Simulation summary

- Sb4S3SeTe2 [Cm, No. 8], Sn_Sb center (next to 6 Te), 1/12 substitution: rVV10 substitution energy -0.14 eV
- YNa2KI6 [R3, No. 146], H_i (q = 0) center, 30 atoms/cell: mBJ net spin moment of the cell 1 μB, largest spin moment on one atom 0.275 μB
- AlInCu2Te4 [I-4, No. 82], (100) face, 12.2 Å thick: PBEsol+D3(BJ) calculated band gap 1.14 eV
- Au4LaBa [I-4m2, No. 119], (100) face, 4.2 Å thick: r2SCAN+SOC density of states within about 0.2 eV of the Fermi level 0.625 states/eV per atom
- Sr4As2Te [I41/amd], neutral Te-on-As antisite, 28-atom cell, from the pure elements: mBEEF (remark: doubtful: it includes the strain energy of another functional's geometry) formation energy 0.11 eV
- ZnAlGaSe2S2 [P222]: SevenNet-l3i5 (machine-learned potential) elastic Debye temperature 293.2 K
- LN-type zinc metastannate: B1WC calculated widest gap near the Fermi level 2.843 eV, calculated gap between filled and empty levels 2.843 eV [observed: band gap = 3.4 eV]
- AlPt5 [P4/mmm, No. 123], (110) face, 3.9 Å thick: LDA work function 5.73 eV
- InCu3Ag [P-1, No. 2], V_Cu (q = 0) center (site 1 of 4), vs. pure elements, 30 atoms/cell: PBEsol formation energy 0.74 eV
- BiNbTi6 [Amm2, No. 38]: r²SCAN volume 18.1 Å³/atom
- Sn2ZnNi4Y [R-3m, No. 166], (11-20) face, 4.2 Å thick: HISS density of states within about 0.2 eV of the Fermi level 0.558 states/eV per atom
- Sc4As3Se [Cmmm, No. 65], V_Se (q = 0) center, vs. pure elements, 32 atoms/cell: HSE06 (remark: doubtful: it includes the strain energy of another functional's geometry) formation energy 4.36 eV
- CuAgLa2 [Pmn21, No. 31], Au_Ag center, 1/8 substitution: r²SCAN lattice constant a 4.792 Å, lattice constant b 7.702 Å, lattice constant c 5.804 Å, mean distance from the doped site to its 9 nearest neighbours 3.095 Å, change in volume per atom -0.175 %
- TaScMgO5 [Amm2, No. 38], S_O center (site 2 of 6), 1/30 substitution: PBEsol (remark: doubtful: the cell isn't fully relaxed) substitution energy 4.59 eV
- ZnCdMg2O4 [Cm, No. 8], Cd_Zn (q = 0) center, vs. pure elements, 32 atoms/cell: LDA (remark: doubtful: it includes the strain energy of another functional's geometry) formation energy 1.16 eV
- Zn6STe5 [Pm], Al substituting for Zn (site 5 of 6), 1 in 12: vdW-DF-cx (remark: doubtful: it includes the strain energy of another functional's geometry) substitution energy 0.96 eV